Computed values

r2SCAN+rVV10 run on AgBi2CuSe4 (space group Pmn2_1) finished: number of electrons in occupied 4d states per Ag atom = 9.8, occupied Ag 4d band center relative to the valence band maximum = -3.74 eV, number of electrons in occupied 6s states per Bi atom = 1.9, occupied Bi 6s band center relative to the valence band maximum = -11.03 eV, number of electrons in occupied 6p states per Bi atom = 2.4, number of electrons in occupied 3d states per Cu atom = 9.7
r2SCAN run on Zr3TaC4 (space group Cmmm) finished: ħω_p (intraband, unscreened) = 5.22 eV, lowest volume plasmon energy Ep = 16.84 eV, absorptance averaged over the solar spectrum in the opaque limit = 54 %, daylight transmission at 10 nm thickness = 34 %, width of the hyperbolic region = 0.00 eV, avg. Im ε_inter for λ from 800 to 2500 nm = 6.8